{"formula": "hexagonal GaNiZr4N2", "sg": "P-6m2, hexagonal", "case": "biaxially strained by +1.5% in the (0001) plane", "xc": "AM05", "calculated bandgap energy [eV]": 0.00}